Computed values

* tetragonal CdZn4S5 (space group No. 119): r²SCAN direction-averaged hole mass m_h (harmonic mean) 0.402 m_e
* orthorhombic GeSiO4 (space group No. 69), at a pressure of 16 GPa: GGA-PBEsol direction-averaged hole mass m_h (harmonic mean) 1.709 m_e
* hexagonal MoTe2, +1.2% uniaxial deformation along [1-100]: r2SCAN+rVV10 direction-averaged hole mass m_h (harmonic mean) 1.296 m_e, E_strain 1.335 meV per atom, σ (uniaxial, tension positive) 1.377 GPa
* trigonal CdPbTe2 (space group No. 156): GGA-PBEsol (remark: doubtful) direction-averaged hole mass m_h (harmonic mean) 0.436 m_e
* tetragonal HfZrTi2O8 (space group No. 119): GGA-PBE direction-averaged hole mass m_h (harmonic mean) 3.323 m_e
* trigonal WMoSSe3 (space group No. 156), [1-100]–[11-20] shear strain: +1.5%: GFN1-xTB (tight binding) direction-averaged hole mass m_h (harmonic mean) 0.684 m_e, E_strain 0.866 meV per atom, σ_shear 0.980 GPa
* rhombohedral Al2PAs (space group No. 160): GGA-PBE direction-averaged hole mass m_h (harmonic mean) 0.285 m_e
* trigonal PbZn5S6 (space group No. 156): GGA-PBE direction-averaged hole mass m_h (harmonic mean) 0.549 m_e